Calculated properties

When BaGa4B5 (P4/mmm) is calculated with r2SCAN, from the optical spectrum, the intraband plasma energy ħω_p is 4.58 eV.
When TcReTi (P-3m1) is calculated with r2SCAN, from the optical spectrum, the intraband plasma energy ħω_p is 4.81 eV.
When Pd2Na6As (P-62m) is calculated with r2SCAN, from the optical spectrum, the intraband plasma energy ħω_p is 4.29 eV.
We ran r2SCAN, from the optical spectrum on Al2Sc (P6_3/mmc) (wavelength: 231, thickness: 10) and found that its intraband plasma energy ħω_p is 4.06 eV.
We ran r2SCAN, from the optical spectrum on NbSiS4 (P-3m1) and found that its intraband plasma energy ħω_p is 3.07 eV.
We ran r2SCAN+rVV10, from the optical spectrum on AlPt2 (Pnma) and found that its intraband plasma energy ħω_p is 4.18 eV.
When NiSbTe (P3m1) is calculated with r2SCAN+rVV10, from the optical spectrum, the intraband plasma energy ħω_p is 5.70 eV.
When Al3TiY2 (R-3m) (wavelength: 555, thickness: 10) is calculated with PBEsol, from the optical spectrum, the intraband plasma energy ħω_p is 2.52 eV.